Calculated properties

According to revPBE, Cs4BrCl3 (space group Im-3m) (remark: doubtful: it includes the strain energy of another functional's geometry) has an E_mix (ref. CsCl and CsBr, both Pm-3m) of 5.728 meV/atom.